First-principles data

When monoclinic HfSnO4 (P21/m, #11) is calculated with MACE-MPA-0+D3(BJ) (machine-learned potential), the atomic volume is 11 A^3/atom.